Simulation summary

1. CeFe₂Ge₂ (I4/mmm, #139): r2SCAN NN Fe–Ge separation 2.48 angstrom, NN Ce–Ge separation 3.11 angstrom
2. Zr₂PdCu (P4/mmm, #123): r2SCAN NN Zr–Cu separation 2.86 angstrom, NN Zr–Pd separation 2.86 angstrom